## CrO3V (space group P1)
r²SCAN+U results
chromium 3d occupation number per atom: 4.1
normalized first moment of the occupied Cr 3d projected density of states about the VBM: -3.14 eV
vanadium 3d occupation number per atom: 3.1
normalized first moment of the occupied V 3d projected density of states about the VBM: -2.48 eV
oxygen 2p occupation number per atom: 5.0
normalized first moment of the occupied O 2p projected density of states about the VBM: -4.63 eV

## C7H7NO4S (space group P21/c)
r²SCAN+rVV10 results
carbon 2p occupation number per atom: 2.9
normalized first moment of the occupied C 2p projected density of states about the VBM: -4.10 eV
hydrogen 1s occupation number per atom: 0.7
normalized first moment of the occupied H 1s projected density of states about the VBM: -5.01 eV
oxygen 2p occupation number per atom: 4.6
normalized first moment of the occupied O 2p projected density of states about the VBM: -2.48 eV

## LiIn2S3Br (space group R-3m)
r2SCAN meta-GGA results
indium 5s occupation number per atom: 0.9
normalized first moment of the occupied In 5s projected density of states about the VBM: -5.56 eV
indium 5p occupation number per atom: 1.5
sulfur 3p occupation number per atom: 4.8
normalized first moment of the occupied S 3p projected density of states about the VBM: -1.73 eV
bromine 4p occupation number per atom: 5.4

## AtCl3Nb (space group Immm)
r²SCAN+rVV10 results
niobium 4d occupation number per atom: 3.8
astatine 6p occupation number per atom: 4.8
normalized first moment of the occupied At 6p projected density of states about the VBM: -2.02 eV
chlorine 3p occupation number per atom: 5.3
normalized first moment of the occupied Cl 3p projected density of states about the VBM: -3.13 eV

## Rb2KV2F7 (space group I4/mmm)
r²SCAN+U results
rubidium 4p occupation number per atom: 6.0
normalized first moment of the occupied Rb 4p projected density of states about the VBM: -11.74 eV
potassium 3p occupation number per atom: 6.0
normalized first moment of the occupied K 3p projected density of states about the VBM: -14.36 eV
vanadium 3d occupation number per atom: 3.4
normalized first moment of the occupied V 3d projected density of states about the VBM: -0.81 eV

## Ba2LaReO6 (space group Fm-3m)
r2SCAN meta-GGA results
barium 5p occupation number per atom: 5.9
occupied Ba 5p band centre relative to EF: -13.72 eV
lanthanum 5d occupation number per atom: 1.4
occupied La 5d band centre relative to EF: -4.71 eV
lanthanum 4f occupation number per atom: 0.3
occupied La 4f band centre relative to EF: -3.83 eV

## Ag8AlMg2 (space group Immm)
r2SCAN meta-GGA results
silver 4d occupation number per atom: 9.9
occupied Ag 4d band centre relative to EF: -5.15 eV
aluminum 3p occupation number per atom: 2.9
occupied Al 3p band centre relative to EF: -3.13 eV

## As4FeLa2Pt3 (space group P-4m2)
r2SCAN meta-GGA results
platinum 5d occupation number per atom: 8.8
occupied Pt 5d band centre relative to EF: -4.10 eV
arsenic 4s occupation number per atom: 1.6
occupied As 4s band centre relative to EF: -11.89 eV
arsenic 4p occupation number per atom: 3.6
occupied As 4p band centre relative to EF: -4.46 eV

## NbO5Te (space group P1)
r2SCAN meta-GGA results
oxygen 2p occupation number per atom: 4.9
normalized first moment of the occupied O 2p projected density of states about the VBM: -2.87 eV

## Ba3Sc2PuO9 (space group P-3m1)
r²SCAN+U results
plutonium 5f occupation number per atom: 4.7
normalized first moment of the occupied Pu 5f projected density of states about the VBM: -2.35 eV
oxygen 2p occupation number per atom: 4.9
normalized first moment of the occupied O 2p projected density of states about the VBM: -2.37 eV

## HfTiSi2 (space group Pmc21)
r2SCAN meta-GGA results
hafnium 5d occupation number per atom: 3.4
occupied Hf 5d band centre relative to EF: -2.81 eV
titanium 3d occupation number per atom: 3.0
occupied Ti 3d band centre relative to EF: -1.91 eV
silicon 3p occupation number per atom: 2.9
occupied Si 3p band centre relative to EF: -4.07 eV

## Cu3Ga2Pt4 (space group C2/m)
r2SCAN meta-GGA results
gallium 4p occupation number per atom: 2.4
occupied Ga 4p band centre relative to EF: -4.71 eV

## Ba2RhSn (space group R3m)
r²SCAN+rVV10 results
barium 5p occupation number per atom: 6.0
occupied Ba 5p band centre relative to EF: -14.09 eV
rhodium 4d occupation number per atom: 8.7
occupied Rh 4d band centre relative to EF: -1.90 eV
tin 5s occupation number per atom: 1.6
occupied Sn 5s band centre relative to EF: -7.39 eV

## Cd(NO3)2·4H2O (space group Fdd2)
r²SCAN+rVV10 results
oxygen 2p occupation number per atom: 4.7
normalized first moment of the occupied O 2p projected density of states about the VBM: -3.35 eV

## AgSb3Zr5 (space group P6_3/mcm)
r2SCAN meta-GGA results
antimony 5p occupation number per atom: 3.6
occupied Sb 5p band centre relative to EF: -3.70 eV

## Sc2SiC (space group C2/c)
r2SCAN meta-GGA results
scandium 3d occupation number per atom: 1.7
silicon 3p occupation number per atom: 3.1
carbon 2p occupation number per atom: 3.5
occupied C 2p band centre relative to EF: -2.02 eV